Simulation summary

Bi2Te3, neutral Bi vacancy (V_Bi) (6-fold site) in a sheet, periodic cell with 30 atoms; BLYP (remark: doubtful); E_vac − E_F: 3.73 eV
Zn4Cu2Mg in R-3m, #166, (0001) face, film 12.4 angstroms in thickness; mBEEF (remark: doubtful); E_vac − E_F: 3.98 eV
Ga2ZnSr2 in C2/m, #12, (010) face, film 9.4 angstroms in thickness; DFT (r2SCAN); E_vac − E_F: 3.07 eV
Pd2Mg in Pnma, #62, (010) face, film 8.2 angstroms in thickness; hybrid DFT (HSE06); E_vac − E_F: 4.09 eV
ZrKTe2 in R3m, #160, (11-20) face, film 8.1 angstroms in thickness; optB88-vdW; E_vac − E_F: 3.50 eV
Ti2TaC2N in P-3m1, (10-10) surface, 8.0 Å film; DFT (r2SCAN); E_vac − E_F: 4.14 eV
CrCo3 in P63/mmc, (0001) surface, 3.9 Å film; DFT-PBEsol (remark: doubtful); E_vac − E_F: 5.14 eV
Zr4NiP in P4/mcc, (101) surface, 6.1 Å film; DFT (r2SCAN); E_vac − E_F: 3.43 eV
Sc3TeSe in P21/m, (010) surface, 3.9 Å film; hybrid DFT (HSE06); E_vac − E_F: 3.18 eV
BiPdCa, (110) surface slab, thickness t ≈ 7 Å; DFT (r2SCAN); E_vac − E_F: 3.62 eV
WTiSi2C4 in P3m1, (11-20) surface, 4.7 Å film; DFT-PBEsol; E_vac − E_F: 4.42 eV
SnPt2SrAs in P21/m, #11, (010) face, film 6.7 angstroms in thickness; rMS-RPBEl; E_vac − E_F: 3.66 eV
Ba4Mg5Y in P4/mmm, (110) surface, 11.6 Å film; optPBE-vdW; E_vac − E_F: 2.82 eV
CoRu3 in P63/mmc, #194, (0001) face, film 8.3 angstroms in thickness; DFT-PBEsol; E_vac − E_F: 5.25 eV
RuNb3Ta2 in Cmmm, #65, (010) face, film 20.4 angstroms in thickness; optB88-vdW; E_vac − E_F: 4.20 eV
hexagonal close-packed Ru, (10-11) face, film 8.2 angstroms in thickness; r2SCAN+D3(BJ)-ATM; E_vac − E_F: 4.96 eV; vs lab value: Ru (hcp, P63/mmc): work function = 4.52 eV (photoelectric)
L12-ordered Pt3Co, (111) face, film 11.1 angstroms in thickness; DFT-PBEsol; E_vac − E_F: 5.50 eV
HfNiAs2 in Pnma, #62, (001) face, film 19.4 angstroms in thickness; DFT (r2SCAN); E_vac − E_F: 4.84 eV
CuNb2, (101) surface slab, ≈8 Å thick, Cu → Ni substitution at the outermost Cu sites; hybrid DFT (HSE06); E_vac − E_F: 4.21 eV
Fe3Co4 in I4/mmm, (101) surface, 8.3 Å film; AM05; E_vac − E_F: 3.83 eV
NiPd2Co in R3m, #160, (11-20) face, film 5.3 angstroms in thickness; DFT-PBEsol; E_vac − E_F: 4.74 eV
Mo2CrRuN4 in P-3m1, (10-10) surface, 9.7 Å film; HISS (remark: doubtful); E_vac − E_F: 5.00 eV
IrRu in P-6m2, #187, (11-20) face, film 6.8 angstroms in thickness; GAM; E_vac − E_F: 4.46 eV
CaCu2Si in R-3m, (11-20) surface, 4.1 Å film; DFT (r2SCAN); E_vac − E_F: 3.78 eV